Computed values

Formula & Case & Functional & Remark & Result \\
\hline
Al substituting for Cu at the metastable form of the coincidence interface of Al-terminated θ-CuAl2(001) with Ta-terminated WC-type TaN(0001) & 1 antisite/1.08 nm², 3:15 surface-cell match, twist angle 15°, strain in TaN of 0.1% and -3.7% & r2SCAN & this method missed its lab check; an idealized interface, with no sites tried inside the TaN; the clean interface may be only metastable; the fracture surfaces are metastable; a lower, rearranged form on a fracture surface isn't counted; the host has moments that may be an artifact; the conductor would break within itself first & change in work of separation per antisite atom from the Rice–Wang model, antisite on the TaN fracture surface, negative for embrittlement -0.13 eV; ΔW_sep/A, antisite atom on the TaN fracture surface -0.02 J/m2 \\
SF₄ on the hydroxylated (001) facet of anatase-phase TiO₂ carrying 4.7 terminal OH groups per nm² & molecular adsorption, coverage 0.78 nm⁻² & r²SCAN+rVV10 & not checked against measurements; the real surface's reconstruction is left out; at best metastable, as a reacted form is lower in r2SCAN+rVV10 & ΔE_ads (negative means binding) -0.56 eV \\
the gas-phase ion-pair formation e⁻ + HCOOH → HOCH⁺ + O⁻ + e⁻ & parent molecule: formic acid & B2GP-PLYP-D3(BJ)//ωB97X-D3(BJ) & not checked against measurements & thermochemical threshold at 0 K 14.88 eV \\
gaseous Ag(O2CH) & name: (formato)silver & ωB97M-V//ωB97X-D3(BJ) & - & O 2p character of the vertically ionized orbital 84 %; Ag 4d character of the vertically ionized orbital 14 %; root-mean-square (RMS) radius of the orbital from which the electron is removed in vertical ionization 1.6 Å \\